Calculated properties

Crystal, Symmetry, System, Theory, Remark, ΔHf [eV atom⁻¹], measured
SnSi2O6, No. 21, -, PBE+D3, doubtful: it includes the strain energy of another functional's geometry, -2.24, -
Sn2GeSe6, No. 162, -, MACE-MPA-0+D3(BJ) (machine-learned potential), -, -0.33, -
ZrTaNb2N4 (zirconium tantalum niobium nitride), No. 166, -, DFT-LDA, doubtful: it includes the strain energy of another functional's geometry, -1.83, -
HfMoN2 (hafnium molybdenum nitride), No. 164, -, revPBE, doubtful: it includes the strain energy of another functional's geometry, -0.87, -
Pb3Ti2O7, I4/mmm, -, r2SCAN meta-GGA, -, -2.27, -
LaScFe4, F-43m, -, SevenNet-0 (machine-learned potential), -, -0.09, -
ordered Cd0.5Zn0.5O, No. 8, "ordering with P1 symmetry, 54% of pairs unlike", r2SCAN meta-GGA, -, -1.38, -
hexagonal ReB2, -, -, PW91, -, -0.42, -
intermetallic Fe2CoPd, No. 160, -, DFT (PBE), -, 0.08, -
Tl3AsSe3, R3m, -, WC, doubtful: it includes the strain energy of another functional's geometry, -0.25, -
intermetallic Au3Ag3Ga2, No. 187, -, DFT-LDA, doubtful: it includes the strain energy of another functional's geometry, -0.06, -
BeHg3O4 (beryllium mercury oxide), No. 121, -, DFT (PBEsol), -, -0.83, -
δ-TaN, Fm-3m, -, vdW-DF, doubtful: it includes the strain energy of another functional's geometry, -0.97, TaN (phase not stated): formation enthalpy -58.2 kcal/mol (298 K)
intermetallic Mn2AgAl, No. 123, ferromagnetic configuration, DFT (PBEsol), -, 0.11, -
BaCaZr2O6 (barium calcium zirconium oxide), No. 225, -, DFT (PBEsol), -, -3.32, -
TaSbO5, No. 63, -, DFT (PBEsol), -, -1.89, -
InAl2Sb2As, No. 44, -, PET-OMat-S (machine-learned potential), -, -0.21, -
TiNbCN, No. 123, -, PET-MAD-S 1.6 (machine-learned potential), -, -1.27, -
InB3As4, P-43m, -, RPBE+D3, -, 0.24, -
Mo3VS8 (molybdenum vanadium sulfide), No. 25, -, DFT-LDA, doubtful: it includes the strain energy of another functional's geometry, -1.08, -
MgSnSi2O7, No. 5, -, DFT (PBE), -, -2.45, -
PtIrSi2 (platinum iridium silicide), No. 31, -, DFT (PBEsol), -, -0.79, -
HfZrNb2O8, P-4m2, -, SevenNet-l3i5 (machine-learned potential), -, -2.82, -
InGa4As5, I-4m2, -, PET-OMAD-S+D3(BJ) (machine-learned potential), -, -0.23, -
In3GaP4, P-43m, -, DFT (PBEsol), doubtful: it includes the strain energy of another functional's geometry, -0.23, -
PbGe9 (lead germanide), No. 8, -, DFT (PBEsol), -, 0.08, -
Au2InScF6 (gold indium scandium fluoride), No. 225, -, r2SCAN meta-GGA, doubtful: it includes the strain energy of another functional's geometry, -2.20, -
SnZr2CGe2, No. 119, -, DFT (PBEsol), -, 0.03, -
Sn2Si5 (tin silicide), No. 160, -, DFT (PBE), -, 0.19, -
CrFe2CoNi8, P4/mmm, -, revPBE, doubtful: it includes the strain energy of another functional's geometry, -0.04, -
Ge3ZrTi2O9, No. 123, -, r2SCAN meta-GGA, -, -2.14, -
Co3Pt2Si10 (cobalt platinum silicide), No. 139, -, PET-OMat-S (machine-learned potential), -, -0.46, -